Formula	Space group	Case	Method	Result	experiment
ZrTaCo2H6	Amm2	-	r2SCAN	largest local moment 1.05 μB; magnetisation μ0M 0.00 T; magnitude of the spin polarisation of the Fermi-level density of states 0.0 %; energy change from FM to the most stable non-FM ordering -18 meV per magnetic atom	-
FeGa2S4	I-4	-	r2SCAN+rVV10	bulk modulus B0 50 GPa	-
Mo5O14Cl2	Pc	-	r2SCAN+rVV10	total magnetic moment per atom 0.0 Bohr magnetons per atom	-
P2O3	I213	-	PBE	ΔEf -1.5 eV/atom	P4O6 (P21/m): formation enthalpy -1640.1 kJ/mol (derived using P4O10 formation enthalpy of -2983.1 kJ/mol)
NaVF3	Fddd	-	r2SCAN+rVV10	V/N 13 Å³ per atom	-
MoNCl3	P-1	-	r2SCAN+D4	ΔEf -0.9 eV/atom	-
OsAl3	P42/mnm	-	PBE	ΔEf -0.4 eV/atom	-
FeGe2S5	C2221	-	r2SCAN	total magnetic moment per atom 0.0 Bohr magnetons per atom	-
Be2(BO3)(HF2)	R32	-	r2SCAN	crystal density 1.76 g/cc; decomposition energy ΔEd (compound minus competing phases) 81 meV atom⁻¹; atomisation energy per atom 5.61 eV/atom	-
LiSb3O4Br2	Amm2	-	r2SCAN	crystal density 5.61 g/cc; decomposition energy ΔEd (compound minus competing phases) 20 meV atom⁻¹; atomisation energy per atom 3.71 eV/atom	-
Sc4NiSi5	Pmmn	-	PBE	decomposition energy ΔEd (compound minus competing phases) 29 meV atom⁻¹; atomisation energy per atom 5.18 eV/atom; DOS(EF) 0.55 per eV per atom	-
RbMn2AlO6	P-31m	-	harmonic phonons (r2SCAN+rVV10, with PBE+U's Born charges)	r2SCAN frequency of the lowest optical mode at Γ (negative values denote imaginary frequencies) 43 cm-1; highest optical phonon frequency at the Gamma point calculated with r2SCAN without LO/TO splitting 675 cm-1; ω_min at cell-doubling q-points (r2SCAN, negative if imaginary) 24 cm-1; r2SCAN most negative phonon frequency (0 if no imaginary modes) 0 cm-1; maximum phonon frequency (r2SCAN) 715 cm-1; r2SCAN phonon frequency averaged over all modes 421 cm-1	-
K3RhO3	P-1	double counting: following, kelvin: 1200	PBEsol+DMFT at 1200 K, paramagnetic	DMFT spectral gap in the paramagnetic state 0.4 eV; maximum persistent local magnetic moment along one axis in the paramagnetic state (DMFT) 1.7 μB; largest DMFT instantaneous on-site magnetic moment (z component) 1.96 μB	-
Cs2AgTcBr6	Fm-3m	-	r2SCAN	V/N 32 Å³ per atom	-
BaPa2O6	P-3m1	-	r2SCAN	calculated Eg 3.5 eV	-
Ca2MnSbO6	P21/c	-	PBE	crystal density 4.83 g/cc; decomposition energy ΔEd (compound minus competing phases) 30 meV atom⁻¹; atomisation energy per atom 5.09 eV/atom	-
TlAuSe3	C2/c	-	r2SCAN+rVV10	relative mass taken up as O2 in the first step 1.9 %	-
Mn3O4(OH)4	P1	-	r2SCAN+rVV10	calculated Eg 0.9 eV	-
CaNi2B	P6222	-	PBE	crystal density 5.15 g/cc; decomposition energy ΔEd (compound minus competing phases) 80 meV atom⁻¹; atomisation energy per atom 4.68 eV/atom; DOS(EF) 0.56 per eV per atom	-
AgCrF6	R-3	-	r2SCAN+U	ΔEf -2.1 eV/atom	-
TbIrAl4Si2	P4/mmm	non-spin-polarized	PBE	V/N 18 Å³ per atom	-
BaAl3Si3	Pm-3n	-	r2SCAN	crystal density 2.95 g/cc; decomposition energy ΔEd (compound minus competing phases) 119 meV atom⁻¹; atomisation energy per atom 3.98 eV/atom; DOS(EF) 0.15 per eV per atom	-
LiFe3O5	P21	-	r2SCAN+U	crystal density 3.59 g/cc; decomposition energy ΔEd (compound minus competing phases) 112 meV atom⁻¹	-
NaLiAs2S4	P1	-	r2SCAN	V/N 22 Å³ per atom	-